Calculated properties

C on Si's site near the interface of nitrided SiO2 on the polar faces of 4H-SiC, 1.1 Å into the 4H-SiC from interface 2, the C face, (000-1), of 4H-SiC against nitrided SiO2, at a site bonded to 2 C + 2 N | HSE06 hybrid DFT (remark: one site in one model; this method missed its lab check) | C1̄3 A_iso for the atom with the most unpaired spin in the -3 charge state: 117.2 MHz
O-site C with added H close to the a-Al₂O₃/a-InGaZnO₄ interface, 6.9 angstroms inside the InGaZnO₄ (amorphous) from interface 1 | HSE06 hybrid DFT (remark: one site in one model; its depth differs with its charge; this method missed its lab check) | C1̄3 A_iso for the atom with the most unpaired spin in the +4 charge state: 105.3 MHz